Computed values

B₂FeNi (space group Pmn2₁, #31)
functional: r2SCAN
incompressibility: 246 GPa

ordered Na₂Sn₀.₅Ge₀.₅BrCl₃ (space group Pm, #6)
functional: r2SCAN+rVV10
incompressibility: 24 GPa

Al₆Ca₂Cu₃Zn₈ (space group Cmcm, #63)
functional: r2SCAN
incompressibility: 89 GPa

Ca2LaTaO6 (space group P21)
functional: r2SCAN
incompressibility: 138 GPa

NaFe(SeO3)2 (space group P-3m1)
functional: r2SCAN
incompressibility: 52 GPa

C₂MoTi (space group P2₁/c, #14)
functional: r2SCAN
incompressibility: 292 GPa

MnO₆PdPt₂ (space group R3, #146)
functional: r2SCAN+U
incompressibility: 179 GPa

AgIrPd₂ (space group P4/mmm, #123)
functional: r2SCAN
incompressibility: 184 GPa